Calculated properties

Within DFT (r2SCAN), TaNb2Ru3 (Pmma) is found to have a 5d orbital population per Ta atom (occupied states) of 3.7, a mean energy of the filled tantalum 5d states measured from the Fermi level of -3.55 eV, a 4d orbital population per Nb atom (occupied states) of 4.1, a mean energy of the filled niobium 4d states measured from the Fermi level of -2.79 eV, a 4d orbital population per Ru atom (occupied states) of 7.3 and a mean energy of the filled ruthenium 4d states measured from the Fermi level of -3.05 eV.
Au8Zn2Sn (C2/m) was studied in DFT (r2SCAN), where its 5d orbital population per Au atom (occupied states) equals 9.8, its mean energy of the filled gold 5d states measured from the Fermi level equals -4.69 eV, its 3d orbital population per Zn atom (occupied states) equals 10, its mean energy of the filled zinc 3d states measured from the Fermi level equals -7.79 eV, its 5s orbital population per Sn atom (occupied states) equals 1.7 and its mean energy of the filled tin 5s states measured from the Fermi level equals -7.32 eV.
Tm5Ir2 (C2/c) was studied in DFT (r2SCAN), where its 5d orbital population per Tm atom (occupied states) equals 2.0, its mean energy of the filled thulium 5d states measured from the Fermi level equals -2.19 eV, its 5d orbital population per Ir atom (occupied states) equals 8.1 and its mean energy of the filled iridium 5d states measured from the Fermi level equals -3.02 eV.
Gd2Pt3InGa4 (Cmc21) was studied in DFT (r2SCAN), where its 5s orbital population per In atom (occupied states) equals 1.0, its mean energy of the filled indium 5s states measured from the Fermi level equals -5.91 eV, its 5p orbital population per In atom (occupied states) equals 1.9, its mean energy of the filled indium 5p states measured from the Fermi level equals -3.61 eV, its 4s orbital population per Ga atom (occupied states) equals 1.1 and its mean energy of the filled gallium 4s states measured from the Fermi level equals -6.71 eV.
Within DFT (r2SCAN), Y3CBi (Pm-3m) is found to have a 4d orbital population per Y atom (occupied states) of 2.1, a 2p orbital population per C atom (occupied states) of 3.4, a mean energy of the filled carbon 2p states measured from the Fermi level of -2.71 eV, a 6s orbital population per Bi atom (occupied states) of 1.6, a mean energy of the filled bismuth 6s states measured from the Fermi level of -11.86 eV and a 6p orbital population per Bi atom (occupied states) of 3.7.
Within r2SCAN+rVV10, Au2InAlTe4 (I-4) is found to have a 5d orbital population per Au atom (occupied states) of 9.8, a VBM-referenced center of mass of the occupied Au 5d partial DOS of -3.88 eV, a 5s orbital population per In atom (occupied states) of 1.2, a VBM-referenced center of mass of the occupied In 5s partial DOS of -6.42 eV, a 5p orbital population per In atom (occupied states) of 1.7 and a 3p orbital population per Al atom (occupied states) of 1.8.
Ca2Ni2Ga (C2/c) was studied in DFT (r2SCAN), where its 3d orbital population per Ni atom (occupied states) equals 9.0, its mean energy of the filled nickel 3d states measured from the Fermi level equals -1.56 eV, its 4s orbital population per Ga atom (occupied states) equals 1.5, its mean energy of the filled gallium 4s states measured from the Fermi level equals -6.45 eV, its 4p orbital population per Ga atom (occupied states) equals 3.0 and its mean energy of the filled gallium 4p states measured from the Fermi level equals -2.37 eV.
Within DFT (r2SCAN), MoCr2Ga (P4_2/mmc) is found to have a 4p orbital population per Ga atom (occupied states) of 2.5 and a mean energy of the filled gallium 4p states measured from the Fermi level of -3.30 eV.
Within DFT (r2SCAN), LaAg2O4 (I4_1/a) is found to have a 2p orbital population per O atom (occupied states) of 4.9 and a VBM-referenced center of mass of the occupied O 2p partial DOS of -3.03 eV.
Tl2PbMo2O8 (R-3m) was studied in DFT (r2SCAN), where its 6p orbital population per Pb atom (occupied states) equals 0.7, its VBM-referenced center of mass of the occupied Pb 6p partial DOS equals -3.28 eV, its 4d orbital population per Mo atom (occupied states) equals 3.5, its VBM-referenced center of mass of the occupied Mo 4d partial DOS equals -3.92 eV, its 2p orbital population per O atom (occupied states) equals 4.7 and its VBM-referenced center of mass of the occupied O 2p partial DOS equals -2.27 eV.
Within DFT (r2SCAN), CaSc2Cu4Si4 (Immm) is found to have a 3d orbital population per Sc atom (occupied states) of 2.0, a mean energy of the filled scandium 3d states measured from the Fermi level of -2.26 eV, a 3d orbital population per Cu atom (occupied states) of 9.7, a mean energy of the filled copper 3d states measured from the Fermi level of -3.59 eV, a 3p orbital population per Si atom (occupied states) of 3.5 and a mean energy of the filled silicon 3p states measured from the Fermi level of -3.04 eV.
Within DFT (r2SCAN), V2NiGe (P4/mmm) is found to have a 4p orbital population per Ge atom (occupied states) of 3.2 and a mean energy of the filled germanium 4p states measured from the Fermi level of -4.05 eV.
Within r2SCAN+rVV10, C6H4F3N (P2_12_12_1) is found to have a 2p orbital population per F atom (occupied states) of 5.3 and a VBM-referenced center of mass of the occupied F 2p partial DOS of -6.57 eV.
Ta4Ni2N (Fd-3m) was studied in DFT (r2SCAN), where its 5d orbital population per Ta atom (occupied states) equals 3.9, its mean energy of the filled tantalum 5d states measured from the Fermi level equals -2.59 eV, its 3d orbital population per Ni atom (occupied states) equals 8.8, its mean energy of the filled nickel 3d states measured from the Fermi level equals -2.31 eV, its 2p orbital population per N atom (occupied states) equals 4.1 and its mean energy of the filled nitrogen 2p states measured from the Fermi level equals -6.49 eV.
Within DFT (r2SCAN), La2Au3Zn4Ge (P-4m2) is found to have a 5d orbital population per La atom (occupied states) of 2.4, a mean energy of the filled lanthanum 5d states measured from the Fermi level of -2.44 eV, a 4f orbital population per La atom (occupied states) of 0.2, a mean energy of the filled lanthanum 4f states measured from the Fermi level of -1.85 eV, a 5d orbital population per Au atom (occupied states) of 9.7 and a mean energy of the filled gold 5d states measured from the Fermi level of -4.98 eV.
Within DFT (r2SCAN), Yb2Pd6In13 (C2/m) is found to have a 5d orbital population per Yb atom (occupied states) of 2.0, a mean energy of the filled ytterbium 5d states measured from the Fermi level of -3.29 eV, a 4f orbital population per Yb atom (occupied states) of 13.8, a mean energy of the filled ytterbium 4f states measured from the Fermi level of -0.32 eV, a 4d orbital population per Pd atom (occupied states) of 9.3 and a mean energy of the filled palladium 4d states measured from the Fermi level of -3.42 eV.